yttrium iridium silicide YIrSi3 (space group #107), Ge atom occupying a Si lattice site (5-fold site), 1 out of 15 | r2SCAN+D3(BJ)+SOC (remark: doubtful: it includes the strain energy of another functional's geometry) | energy of substitution 0.3 eV
Ag2STe2 (space group #12) | PET-OMat-S (machine-learned potential) | V/N 28 Å³/atom
Co-Au-Cu-Sn compound Co2AuCuSn4 (space group #164), (11-20) surface plane, film thickness 10.1 Å | EV93 | D(E) averaged from about 0.2 eV below to about 0.2 eV above EF 0.708 states/eV per atom
In-Bi compound InBi (space group #129), P atom occupying an In lattice site, 1 out of 16 | SOGGA | D(E) averaged from about 0.4 eV below to about 0.4 eV above EF 0.386 states/eV per atom